{"compound": "Cu(111) (clean surface)", "system": "surface Cu atom (bonded to 9 Cu, and to O of the adsorbate; 0.1 Å above the adsorbate-free surface's top heavy atom) beside intact adsorbed acetic acid, surface coverage 1.14 nm⁻²", "method": "r2SCAN+rVV10", "length of the shortest copper–copper bond [Å]": 2.53, "d_max(Cu–Cu) [Å]": 2.58, "bond length between surface Cu and adsorbate O [Å]": 2.07}